First-principles data

Calculations on potassium substituting for lead at the 180-degree domain wall on (100) in tetragonal PbTiO3 (a and b locked to those of SrTiO3, defect with q = -1 at (0, 0, 0) (non-polar parent cell, fractional), A_wall = 65 Å² per defect, flat-wall switching path) with PBEsol on r²SCAN+rVV10 geometries (remark: not checked against measurements; uncorrected for its images' field, which can attract the wall) yield a domain-wall step barrier through the defect, easier direction of 0.247 eV, an activation energy for the domain wall to step through the defect (harder direction) of 0.378 eV, an Ea for domain-wall motion past the defect (overall, easy direction) of 0.476 eV and a maximum cumulative energy rise as the domain wall passes the defect, harder direction of 0.476 eV.
With LAK on r²SCAN geometries, we obtain for the O atom (of those within 4 Å) whose 1s level changes most at interstitial H (charge -1) in amorphous InGaZnO_x (In/Ga/Zn molar ratio 1/4/1) (remark: such values missed their lab check; a learned potential made the glass; some sites include a lasting rearrangement of the glass; most sites probably have a lower form) a mean magnitude of the ¹⁷O quadrupolar coupling constant C_Q over 8 sites of 4.88 MHz, a smallest magnitude of C_Q = e²qQ/h for ¹⁷O among 8 sites of 3.48 MHz, a maximum magnitude of the ¹⁷O quadrupolar coupling constant C_Q over 8 sites of 5.55 MHz and a standard deviation (1σ) of the magnitude of the ¹⁷O quadrupolar coupling constant C_Q over 8 sites of 0.64 MHz.
Calculations on the reaction Ru(EtCp)2 → C14H17Ru* + H* (by C-H scission; Ru(EtCp)2 = bis(ethylcyclopentadienyl)ruthenium) at a full inhibitor layer of benzotriazole (bound by benzotriazole → C6H4N3* + ½ H2; 4.7 per nm²), less one molecule per cell, on clean Cu(111) (at a gas pressure of 10 Pa, in a 1.48 nm² simulation cell) with transition-state theory on optB88-vdW//r²SCAN+rVV10 (remark: not checked against measurements; assumes that the H is carried off; the inhibitors move aside, over an unknown barrier; with estimated vibrations) yield a log10 of the net turnover frequency in s⁻¹ at 150 °C, neglecting competing reactions of -21.4, a log10 of the net turnover frequency in s⁻¹ at 250 °C, neglecting competing reactions of -17.4 and a log10 of the net turnover frequency in s⁻¹ at 350 °C, neglecting competing reactions of -14.7.
Calculations on a single Cu adatom on Ru(0001) with Ir in a quarter of its top layer with transition-state theory on r²SCAN+rVV10 (remark: not checked against measurements; the added element's arrangement is assumed) yield a k_hop per path along the easiest direction (T = 25 °C) of 3.4e+09 s⁻¹, a k_hop per path along the easiest direction (T = 100 °C) of 1.2e+10 s⁻¹ and a k_hop per path along the easiest direction (T = 250 °C) of 5.3e+10 s⁻¹.
Calculations on the reaction SiH2(NEt2)2 → SiH(NEt2)2* + H* (SiH2(NEt2)2 = bis(diethylamino)silane) on bare W(110) (1.13 nm² cell) with r²SCAN+rVV10 (remark: not checked against measurements) yield an adsorbed-product state energy with respect to the isolated reactants of -4.32 eV.
With GGA-PBEsol, we obtain for perovskite SrTiO3 with 1 Ba for Sr in 4 formula units ((110) film clamped to the lattice of SrRuO3, space group Pm, pseudocubic axes a ≤ b) (remark: not checked against measurements; functionals give different space groups; for one orientation of the dopants; the cell is polar, so this may be a frozen ferroelectric's response; omits the quantum motion that keeps real SrTiO3 non-polar; includes local shifts around the defects) a polarization P from ionic displacements and formal charges of 15.6 μC/cm².
Calculations on the ligand transfer F* + SiCl4 → Cl* + SiFCl3, which hands Cl to a top Ca atom (originally bonded to 7 F) on CaF2(111) surface (surface area of 1.52 nm² per cell) with rev-vdW-DF2//r²SCAN+rVV10 (remark: r2SCAN+rVV10 missed its lab check on barriers; this method's largest rise lies between other states) yield an activation energy from the adsorbed state of 0.39 eV, a transition state energy with respect to the separated reactants of 0.11 eV, a reverse activation barrier relative to an intermediate of 1.06 eV and a largest cumulative energy rise from any state to a later one on the reaction and desorption pathway of 0.49 eV.
Calculations on polar orthorhombic (Pca21) ZrO2 with In on 3.12% of the cation sites and Nb on 3.12% of the cation sites (stress-free, one quasi-random Zr30InNbO64 cell, uniform polarization reversal with the polar and spacer layers swapping roles) with r²SCAN+rVV10 (remark: the band's highest image may be no saddle; another path to the same state is lower) yield a V‡ per cation site of 36.81 Å³ and a calculated band gap (at the transition state) of 4.13 eV.
Calculations on the reaction aniline → NHPh* + H* (by N-H scission, opening one of the surface's Si-Si bonds) on (110) face of silicon in which every outermost atom carries one hydrogen atom (A = 1.25 nm² per cell) with HSE06-D3(BJ)//r²SCAN+rVV10 (remark: r2SCAN+rVV10 missed its lab check on barriers) yield an activation barrier from the adsorbed state of 1.59 eV and an ETS relative to the separated reactants of 1.01 eV.
With HSE06-D3//r²SCAN+rVV10, we obtain for O3 adsorbed on the clean β-Si3N4(0001) surface (non-dissociative adsorption, θ = 0.67 nm⁻²) (remark: not checked against measurements; the surface is metastable, as it has a lower form; at best metastable, as a reacted form is lower in r2SCAN+rVV10) an electronic adsorption energy ΔE_ads, exothermic negative of -3.09 eV.
With ωB97M-V//PBE0-D3(BJ), we obtain for the gas-phase reaction LuEt3 → LuHEt2 + C2H4 (remark: not checked against measurements; the saddle lies below the separated products) a one-step activation enthalpy at 298 K of 74.2 kJ/mol, an activation Gibbs energy ΔG‡ at 298 K and 1 bar for a single step of 79 kJ/mol, an activation Gibbs energy ΔG‡ at 500 K and 1 bar for a single step of 81 kJ/mol and an activation Gibbs energy ΔG‡ at 700 K and 1 bar for a single step of 83 kJ/mol.
Calculations on gaseous AlBr2(thf) (name: dibromo(tetrahydrofuran)aluminium) with ωB97M-V//ωB97X-D3(BJ) (remark: not checked against measurements) yield an adiabatic electron affinity (AEA) of 1.72 eV.
With CCSD(T)//ωB97X-D3(BJ), we obtain for the gas-phase ion-pair formation e⁻ + cyclopentanone → C5H7O⁺ (SMILES O=C1[CH]CCC1) (rearranged) + H⁻ + e⁻ (remark: not checked against measurements) a 0 K thermochemical limit for the reaction of 10.59 eV.
With scalar-relativistic r²SCAN, we obtain for an isolated neutral Ca–Ga atom pair (state: lowest found, ratio: interaction energy / unscreened nuclear repulsion energy) (remark: not checked against measurements) a Coulomb screening factor for atoms 0.2 Å apart of 0.256, a Coulomb screening factor for atoms 0.25 Å apart of 0.195, a Coulomb screening factor for atoms 0.3 Å apart of 0.151, a Coulomb screening factor for atoms 0.35 Å apart of 0.120, a Coulomb screening factor for atoms 0.4 Å apart of 0.0979 and a Coulomb screening factor for atoms 0.45 Å apart of 0.0806.
With r²SCAN, we obtain for Cr replacing Ta (CrTa) in B-Ta2O5 a Bader charge of the Cr atom in charge state +1 of 2.29 e, a Bader charge of the Cr atom in charge state 0 of 2.22 e, a Bader charge of the Cr atom in charge state -1 of 2.10 e and a Bader charge of the Cr atom in charge state -2 of 1.93 e.
With rev-vdW-DF2//r²SCAN+rVV10, we obtain for the etch step Cl2(g) → Cl (held as an anion, near the surface but with no covalent bond to it) + Cl (on the site's own Si and its neighbour Ge), with the surface's Si-Ge parted (the first reaction of Cl2 near the Si-Ge back bond of (*Ge)(*GeCl)(*Si)SiCl) on Si0.5Ge0.5(100)(2×1) with one Cl per dimer atom (surface area of 1.22 nm² per cell) (remark: not checked against measurements; one random arrangement of the alloy) a binding energy of the reactant on the surface before reaction (negative if bound) of -0.19 eV and a product energy with respect to the separated reactants of -0.27 eV.
With CCSD(T)//PBE0-D3(BJ), we obtain for the gas-phase reaction RuF4 → RuF3 + F (remark: not checked against measurements) a bond dissociation enthalpy, ΔH_298 of 338.4 kJ/mol.
Calculations on Mo replacing La (MoLa) in hexagonal La2O3 with HSE (remark: less sure for a partly filled d or f shell; r2SCAN misplaces the host's 4f levels; the host's gap may be too narrow) yield a transition level ε(3+/2+) measured from the VBM of 2.35 eV, a transition level ε(3+/2+) measured down from the CBM of 2.93 eV, a transition level ε(2+/+) measured from the VBM of 3.21 eV, a transition level ε(2+/+) measured down from the CBM of 2.07 eV, a transition level ε(+/-) measured from the VBM of 3.71 eV and a transition level ε(+/-) measured down from the CBM of 1.56 eV.
With ωB97M(2)//PBE0-D3(BJ), we obtain for the gas-phase reaction ReCp(vtms)(CO)2 → ReCp(vtms)(CO) + CO (vtms: vinyltrimethylsilane) (remark: not checked against measurements) a bond dissociation enthalpy, ΔH_298 of 209.6 kJ/mol.
Calculations on Zr replacing Mg (ZrMg) in MgO (magnesium oxide) (N_defect = 1e20 cm^-3, charge state +2, free-carrier scattering omitted) with HSE06 (partly with r²SCAN force constants) + T-matrix and Boltzmann transport (remark: the same calculation in r2SCAN missed its lab check on dopants that give free carriers; the defect's scattering is probably a little low) yield a drop in κ_lat at room temperature of 27 % and a defect-induced thermal resistivity at room temperature of 6.7 m K/kW.
Calculations on gaseous tmeda (name: tetramethylethylenediamine) with binary-encounter-Bethe (BEB) theory on Hartree-Fock orbitals with an ωB97M-V threshold (remark: not checked against measurements) yield a Maxwellian EII rate coefficient at kT_e = 2 eV of 5.6e-16 m³/s, a Maxwellian EII rate coefficient at kT_e = 3 eV of 3.9e-15 m³/s, a Maxwellian EII rate coefficient at kT_e = 5 eV of 2.5e-14 m³/s and a Maxwellian EII rate coefficient at kT_e = 10 eV of 1.3e-13 m³/s.
With PW6B95-D3(BJ)//ωB97X-D3(BJ), we obtain for the gas-phase reaction MoOCl3 + HI → MoOCl2I + HCl (remark: the same calculation in ωB97M-V missed its lab check on activation energies) an enthalpy barrier at 298 K with respect to the free reactants on the doublet potential energy surface of -9.3 kJ/mol.
With optB88-vdW//rev-vdW-DF2, we obtain for P2* ⟶ 2 P* on CoSi2(111) with Si termination (remark: the same calculation in rev-vdW-DF2 missed its lab check; the saddle has no imaginary mode on a rigid slab) an ETS − EIS, with the adsorbed reactant as initial state of 0.32 eV.
Calculations on tricarbonyl(trimethylenemethane)ruthenium adsorbed on a full inhibitor layer of butylphosphonic acid (bound by BuPO3H2 + OH* → PC4H10O3* + H2O; 5.4 per nm²) on a-Al2O3 with an OH site density of 7.2 sites/nm² (A = 1.11 nm² per cell) with transition-state theory on r²SCAN+rVV10 (remark: not checked against measurements; one patch of a glass that a learned potential made; the reference layer relaxed to a lower form; the slab has a lower form; with estimated vibrations) yield a lg(k_des/s⁻¹), molecular desorption, T = 150 °C of 12.1.
Calculations on a Sr atom (bonded to 10 C) of gaseous bis(pentamethylcyclopentadienyl)strontium (Sr(C5Me5)2) (isolated molecule) with r²SCAN ΔSCF on r²SCAN+rVV10 geometries (remark: its lab check passed, but lacked some of these elements; its calibration, in a metal, may not carry over) yield a Sr 3d5/2 BE (vs. E_vac, one-point calibration to experiment) of 138.75 eV.
Calculations on the aqueous reaction H9FN6Si4 (SMILES F[Si]12N[SiH]3N[SiH](N[SiH](N3)N1)N2) + H3PO4 → H12FN6O4PSi4 (SMILES N[SiH]1N[SiH]2N[SiH](N1)N[Si](F)(OP(=O)(O)O)N2) (solutes in molecular (undissociated) form, 1 M in pure water, implicit solvation only) with r²SCAN-D4/SMD//B3LYP-D4 (remark: checked against only a few measurements) yield a G(products) − G(reactants) at 25 °C of -147.6 kJ/mol.
With RPBE//r²SCAN+rVV10, we obtain for the reaction Be (adatom) + In (top layer) → Be (top layer) + In (adatom) (incorporation of an adatom) on clean InP(110) (1.47 nm² cell) (remark: not checked against measurements) an incorporation energy (negative if favourable) of -1.85 eV.
Calculations on a Ga atom (neighbours O at 1.86, 1.89 and 1.94 Å; nearest metal In at 2.99 Å; 2.01 Å from the defect) with the most spin in its sphere at an O vacancy holding one H (charge 0; as H on metal; the missing O was bonded to 1 In and 2 Ga; nearest metals Ga at 1.8 Å, Ga at 2.0 Å, In at 2.1 Å, Ga at 3.6 Å and Ga at 3.6 Å) in amorphous In-Ga mixed oxide with a molar In-to-Ga ratio of 1:5 with HSE06 on r²SCAN geometries (remark: not checked against measurements; a learned potential made the glass; it may ionize in a larger cell; this method's Ga and In couplings were 30 to 70% too small in two measured radicals; the isotropic part lacks core polarization; this form is never the stable one in HSE06) yield an isotropic hyperfine coupling a_iso of gallium-69 of 4004 MHz, a ⁶⁹Ga principal hyperfine coupling (smallest in magnitude) of 3927 MHz, a ⁶⁹Ga HFC tensor principal value of intermediate magnitude of 3931 MHz and a principal ⁶⁹Ga hyperfine coupling constant of largest magnitude of 4154 MHz.
Calculations on the bcc Mo(110)/TiN(111)/bcc Mo(110) junction with 11 atomic layers of N-terminated rock-salt TiN (from bottom to top, 10:9:10 cell coincidence, strain no more than 0.9%, close-packed rows aligned) with GGA-PBEsol (remark: the same calculation in r2SCAN missed its lab check; an idealized interface) yield a work of adhesion between the TiN and the upper Mo of 5.56 J/m².
Calculations on the gas-phase dissociative electron attachment e⁻ + EtPO3H2 → CH3CHP(O)(OH)2 + H⁻ (parent molecule: ethylphosphonic acid) with CCSD(T)//ωB97X-D3(BJ) (remark: not checked against measurements) yield a 0 K thermochemical limit for the reaction of 3.51 eV.
Calculations on Ag diffusing by the vacancy mechanism in cubic HfN (hafnium nitride) (Fm-3m, cubic) (N-substitutional, in a pair with V_N, rich limits at Δμi = 0 or zero vacancy formation energy, whichever is reached first, without other compounds) with r²SCAN (remark: this method missed its lab check; diffusion in real samples may be far faster) yield an activation energy of diffusion with equilibrium vacancies, Hf-rich of 3.09 eV and an activation energy of diffusion with equilibrium vacancies, N-rich of 3.97 eV.
Calculations on AlCl3 adsorbed on freestanding graphene (non-dissociative adsorption, θ = 0.77 nm⁻²) with RPA@PBEsol//r²SCAN+rVV10 (remark: not checked against measurements; counts from the monomer, though the vapour can be largely dimers) yield an electronic adsorption energy ΔE_ads, exothermic negative of -0.44 eV.